formula & symmetry & functional & formation energy [eV per atom] \\
\hline
orthorhombic BeClF & Pna21, no. 33 & DFT-r2SCAN & -2.55 \\
monoclinic Na2V3O5 & Cm, no. 8 & r²SCAN+U & -2.26 \\